{"formula": "IrSn₂", "sg": "No. 225", "case": "Sn-site Bi (Bi_{Sn}), 1 out of 16", "xc": "r2SCAN+D3(BJ)+SOC", "density of states within about 0.4 eV of the Fermi energy [states/eV per atom]": 0.385}
{"formula": "SnGe11", "sg": "Pm", "case": "Sb substituting for Ge (site 1 of 11), 1 in 44", "xc": "WC", "remark": "doubtful", "density of states within about 0.4 eV of the Fermi energy [states/eV per atom]": 0.094}
{"formula": "Co₃Cu₅", "sg": "No. 166", "case": "Cu-site Pd (Pd_{Cu}) (next to 6 Co and 6 Cu), doped with 20% palladium", "xc": "DFT-PBEsol", "density of states within about 0.4 eV of the Fermi energy [states/eV per atom]": 0.874, "electron spin polarization in an energy window around EF [%]": -60.31, "net spin magnetization integrated over the cell [μ_B]": 5.372, "max. atomic spin moment ms [μ_B]": 1.774}
{"formula": "V₇Co", "sg": "No. 229", "xc": "DFT (r2SCAN)", "density of states within about 0.4 eV of the Fermi energy [states/eV per atom]": 1.252}
{"formula": "Ga8P4AsNSb2", "sg": "Cm", "xc": "DFT-PBEsol", "density of states within about 0.4 eV of the Fermi energy [states/eV per atom]": 0.109, "formation energy referenced to the P3m1 phases of Ga₄P₂AsSb and Ga₄P₂NSb [meV/atom]": -9.738}
{"formula": "RuSn₂", "sg": "No. 140", "case": "Ru-site Fe (Fe_{Ru}), doped with 25% iron", "xc": "DFT (r2SCAN)", "density of states within about 0.4 eV of the Fermi energy [states/eV per atom]": 0.511, "electron spin polarization in an energy window around EF [%]": -14.33, "net spin magnetization integrated over the cell [μ_B]": 2.732, "max. atomic spin moment ms [μ_B]": 2.733}
{"formula": "Ca2IrCuN", "sg": "P4/mmm", "case": "neutral Ir vacancy, 30-atom cell", "xc": "hybrid DFT (HSE06)", "density of states within about 0.4 eV of the Fermi energy [states/eV per atom]": 0.282}
{"formula": "Ag9ZnIn2", "sg": "P4/mmm", "case": "Cd substituting for In, 1 in 4", "xc": "DFT-PBEsol", "density of states within about 0.4 eV of the Fermi energy [states/eV per atom]": 0.294}
{"formula": "MgSn2HgTe4", "sg": "P2/m", "xc": "AM05", "density of states within about 0.4 eV of the Fermi energy [states/eV per atom]": 0.314}
{"formula": "NbRuC", "sg": "No. 129", "xc": "DFT-PBEsol", "density of states within about 0.4 eV of the Fermi energy [states/eV per atom]": 0.642, "Voigt–Reuss–Hill shear modulus [GPa]": 175.8, "isotropic Young's modulus in the Voigt–Reuss–Hill (VRH) scheme [GPa]": 439.7, "C11 [GPa]": 479.8, "C12 [GPa]": 234.1, "C13 [GPa]": 170.8}
{"formula": "W3MoGe2Si6", "sg": "C2/m", "case": "neutral Si vacancy (next to 3 Ge, 2 Si and 5 W), 36-atom cell", "xc": "hybrid DFT (HSE06)", "density of states within about 0.4 eV of the Fermi energy [states/eV per atom]": 0.256}
{"formula": "Pt₂Fe₂NiSi₂", "sg": "No. 8", "xc": "DFT (r2SCAN)", "density of states within about 0.4 eV of the Fermi energy [states/eV per atom]": 0.503, "electron spin polarization in an energy window around EF [%]": -43.71, "Voigt–Reuss–Hill shear modulus [GPa]": 61.33, "isotropic Young's modulus in the Voigt–Reuss–Hill (VRH) scheme [GPa]": 166.5, "max. atomic spin moment ms [μ_B]": 2.780, "ν (Hill average)": 0.358}
{"formula": "Zr3NbC2N2", "sg": "R-3m", "case": "Ta substituting for Nb, 1 in 4", "xc": "hybrid DFT (HSE06)", "density of states within about 0.4 eV of the Fermi energy [states/eV per atom]": 0.263}
{"formula": "Sr₂AgSn₅", "sg": "No. 107", "case": "neutral H in an interstitial position (Hᵢ), 32 atoms per supercell", "xc": "HISS", "density of states within about 0.4 eV of the Fermi energy [states/eV per atom]": 0.321}
{"formula": "Ba₃ScHf₂O₉", "sg": "No. 164", "case": "neutral vacancy on the Ba sublattice (V_{Ba}) (site 1 of 2), 30 atoms per supercell", "xc": "optB86b-vdW", "density of states within about 0.4 eV of the Fermi energy [states/eV per atom]": 0.794}
{"formula": "Ta2Mo3CrC6", "sg": "P3m1", "case": "B substituting for C (site 1 of 6), 1 in 24", "xc": "DFT (r2SCAN)", "density of states within about 0.4 eV of the Fermi energy [states/eV per atom]": 0.460}